DFT results

## YScAu$_2$Ga$_2$ in P$\bar{3}$m1
r²SCAN results
average QTAIM atomic volume of Y: 16.0 Å3
average QTAIM atomic volume of Sc: 11.0 Å3
average QTAIM atomic volume of Au: 27.4 Å3
average QTAIM atomic volume of Ga: 17.7 Å3

## LiMg$_2$Ag in Fm$\bar{3}$m
r²SCAN results
average QTAIM atomic volume of Li: 3.9 Å3
average QTAIM atomic volume of Mg: 9.1 Å3
average QTAIM atomic volume of Ag: 51.2 Å3

## ordered Hg$_{0.25}$Zn$_{0.75}$S in Pmn2$_1$
r²SCAN results
average QTAIM atomic volume of Hg: 24.0 Å3
average QTAIM atomic volume of Zn: 13.2 Å3
average QTAIM atomic volume of S: 26.1 Å3

## skutterudite Sn$_3$Ir$_2$Se$_3$
r²SCAN results
average QTAIM atomic volume of Sn: 21.2 Å3
average QTAIM atomic volume of Ir: 21.7 Å3
average QTAIM atomic volume of Se: 24.9 Å3

## FeCr$_4$F$_{12}$ in Immm
r2SCAN+U results
average QTAIM atomic volume of Fe: 9.7 Å3
average QTAIM atomic volume of Cr: 8.8 Å3
average QTAIM atomic volume of F: 13.9 Å3

## YSc$_3$Pt$_2$ in Pmc2$_1$
r²SCAN results
average QTAIM atomic volume of Y: 16.6 Å3
average QTAIM atomic volume of Sc: 12.3 Å3
average QTAIM atomic volume of Pt: 37.5 Å3

## Sr5Au6 in Cmmm
r²SCAN results
average QTAIM atomic volume of Sr: 20.6 Å3
average QTAIM atomic volume of Au: 35.3 Å3

## Bi$_2$Sn$_3$Se$_6$ in R$\bar{3}$m
r2SCAN+rVV10 results
average QTAIM atomic volume of Bi: 24.7 Å3
average QTAIM atomic volume of Sn: 23.3 Å3
average QTAIM atomic volume of Se: 31.2 Å3

## ordered PdSn$_{0.5}$Ge$_{0.5}$ in P2$_1$/c
r²SCAN results
average QTAIM atomic volume of Pd: 18.1 Å3
average QTAIM atomic volume of Sn: 19.2 Å3
average QTAIM atomic volume of Ge: 15.7 Å3

## HgCdS2 in P21/m
r2SCAN+rVV10 results
average QTAIM atomic volume of Hg: 24.7 Å3
average QTAIM atomic volume of Cd: 19.5 Å3
average QTAIM atomic volume of S: 26.4 Å3

## ScRu$_3$Sn$_2$ in P$\bar{3}$m1
r²SCAN results
average QTAIM atomic volume of Sc: 9.6 Å3
average QTAIM atomic volume of Ru: 18.6 Å3
average QTAIM atomic volume of Sn: 16.0 Å3

## BaSrSb$_3$ in Pnna
r2SCAN+rVV10 results
average QTAIM atomic volume of Ba: 28.2 Å3
average QTAIM atomic volume of Sr: 21.2 Å3
average QTAIM atomic volume of Sb: 41.3 Å3

## SrTiTeO$_6$ in P$\bar{3}$1c
r²SCAN results
average QTAIM atomic volume of Sr: 17.7 Å3
average QTAIM atomic volume of Ti: 6.9 Å3
average QTAIM atomic volume of Te: 8.5 Å3
average QTAIM atomic volume of O: 15.4 Å3

## C$_{10}$H$_{12}$N$_4$O$_3$ in P2$_1$
r2SCAN+rVV10 results
average QTAIM atomic volume of C: 7.6 Å3
average QTAIM atomic volume of H: 5.3 Å3
average QTAIM atomic volume of O: 14.9 Å3
average QTAIM atomic volume of N: 13.7 Å3

## CaNiIn in Pnma
r²SCAN results
average QTAIM atomic volume of Ca: 14.6 Å3
average QTAIM atomic volume of Ni: 21.1 Å3
average QTAIM atomic volume of In: 27.9 Å3

## Zn$_3$In$_4$ in P6/mmm
r²SCAN results
average QTAIM atomic volume of Zn: 17.5 Å3
average QTAIM atomic volume of In: 24.5 Å3